Within a dielectric-dependent hybrid+SOC, β-In0.5Ga1.5O3/β-AlIn0.5Ga0.5O3 on β-In0.5Ga1.5O3(010) (remark: this method failed a lab check: barrier for holes) is found to have a VBO (β-In0.5Ga1.5O3 − β-AlIn0.5Ga0.5O3) of 0.060 eV.
Within HSE06+SOC, the AlGaAs (43.75% Al)/Ge heterojunction (substrate: GaAs(110)) is found to have a VBO (Al0.4375Ga0.5625As − Ge) of -0.875 eV, a calculated band gap Eg of Al0.4375Ga0.5625As of 1.921 eV and a calculated band gap Eg of Ge of 0.711 eV.
the Ba0.5Sr0.5ZrO3/PbHf0.25Sn0.75O3 heterojunction (substrate: BaSnO3(001)) was studied in a dielectric-dependent hybrid+SOC, where its VBO (Ba0.5Sr0.5ZrO3 − PbHf0.25Sn0.75O3) equals -0.802 eV, its calculated band gap Eg of Ba0.5Sr0.5ZrO3 equals 5.492 eV and its calculated band gap Eg of PbHf0.25Sn0.75O3 equals 3.433 eV.
Within HSE06+SOC, the Ge/InGaP (37.5% In) heterojunction (substrate: Ge(110)) is found to have a VBO (Ge − In0.375Ga0.625P) of 0.973 eV, a calculated band gap Eg of Ge of 0.716 eV and a calculated band gap Eg of In0.375Ga0.625P of 1.941 eV.
the AlAsSb (43.75% Sb)/CdS heterojunction (substrate: InP(110)) was studied in HSE06+SOC, where its VBO (AlAs0.5625Sb0.4375 − CdS) equals 1.509 eV, its calculated band gap Eg of AlAs0.5625Sb0.4375 equals 1.565 eV and its calculated band gap Eg of CdS equals 2.087 eV.
Within a dielectric-dependent hybrid+SOC, the Sr0.5Pb0.5HfO3/SrZrO3 heterojunction (substrate: SrZrO3(001)) is found to have a VBO (Sr0.5Pb0.5HfO3 − SrZrO3) of 1.197 eV, a calculated band gap Eg of Sr0.5Pb0.5HfO3 of 4.297 eV and a calculated band gap Eg of SrZrO3 of 5.925 eV.
Within HSE06+SOC, the Al0.0625Ga0.9375As0.5P0.0625Sb0.4375/MgSSe (93.75% Se) heterojunction (substrate: InP(110)) is found to have a VBO (Al0.0625Ga0.9375As0.5P0.0625Sb0.4375 − MgS0.0625Se0.9375) of 2.376 eV, a calculated band gap Eg of Al0.0625Ga0.9375As0.5P0.0625Sb0.4375 of 0.743 eV and a calculated band gap Eg of MgS0.0625Se0.9375 of 3.556 eV.
Al0.6875Ga0.3125N/Al0.5Ga0.5N on GaN(0001) was studied in HSE06+SOC (remark: this method failed a lab check: barrier for holes), where its VBO (Al0.6875Ga0.3125N − Al0.5Ga0.5N) equals -0.080 eV.
Within a dielectric-dependent hybrid+SOC, the KNbO3/KSbO3 heterojunction (substrate: SrTiO3(001)) is found to have a VBO (KNbO3 − KSbO3) of 0.371 eV, a calculated band gap Eg of KNbO3 of 2.983 eV and a calculated band gap Eg of KSbO3 of 1.436 eV.
In0.25Al0.6875Ga0.0625N/In0.1875Al0.5Ga0.3125N on GaN(10−10) was studied in HSE06+SOC (remark: this method failed a lab check: barrier for holes), where its VBO (In0.25Al0.6875Ga0.0625N − In0.1875Al0.5Ga0.3125N) equals -0.121 eV.
Within a dielectric-dependent hybrid+SOC, the β-Ga2O3/β-Al0.5In0.5GaO3 heterojunction (substrate: β-Ga2O3(010)) (remark: this method failed a lab check: barrier for holes) is found to have a VBO (β-Ga2O3 − β-Al0.5In0.5GaO3) of -0.241 eV.
Within HSE06+SOC, InP/Hg0.3125Cd0.6875S0.5625Se0.4375 on InP(110) is found to have a VBO (InP − Hg0.3125Cd0.6875S0.5625Se0.4375) of 0.278 eV, a calculated band gap Eg of InP of 1.384 eV and a calculated band gap Eg of Hg0.3125Cd0.6875S0.5625Se0.4375 of 1.110 eV.